GGA-PBEsol predicts that HfSi5C3Ge3 (space group P3m1) has an E$_{form}$ of 0.12 eV/atom. GGA-PBE predicts that TbFe₈Al₄ (space group I4/mmm) has an E$_{form}$ of -0.23 eV/atom. GGA-PBE gives Hf$_2$Zr$_5$N$_7$ (hafnium zirconium nitride) (space group No. 12) (C2/m ordered phase, 33% dissimilar pairs) an E$_{form}$ of -1.95 eV/atom. PET-OMat-S (machine-learned potential) gives intermetallic ScVMnCo (space group No. 99) an E$_{form}$ of -0.17 eV/atom.